With RPBE//r2SCAN+rVV10, we obtain for the reaction GeH2(g) + Cl* → GeH2Cl* (insertion in a surface bond) at a surface Si atom on Cl-covered Si(001)-2×1 (2.36 nm² cell) (remark: not checked against measurements) a forward reaction barrier from the adsorbed state of 0.02 eV, a transition state energy with respect to the isolated reactants of 0.32 eV, an activation energy for the back reaction of 1.16 eV and an energetic span δE, max(E$_j$ − E$_i$) with state j after state i of 0.32 eV.
Calculations on the etch step (*O)2(*S)SiF + HF(g) + HF(g) → (*O)2SiF2 + *SH + HF(g) (HF breaking the Si-S back bond, with a second HF as the proton's relay; S in place of one of the site's O neighbours) on (101)-oriented α-cristobalite SiO$_2$ with 4.9 single surface silanol groups per square nanometer (supercell cross-section 1.63 nm²) with HSE06-D3(BJ)//r2SCAN+rVV10 with a ωB97M-V cluster correction (remark: r2SCAN+rVV10 missed its lab check on barriers) yield a ΔE‡ relative to the adsorbed reactants of 1.58 eV, a barrier height relative to the separated reactants of 0.49 eV and a ΔE‡_rev (adsorbed products → TS) of 0.82 eV.